DFT results

r2SCAN+rVV10 run on galena (PbS) (Fm-3m), Mn on Pb's site finished: net atomic charge of Mn from Bader analysis, defect charge state 0 = 1.25 e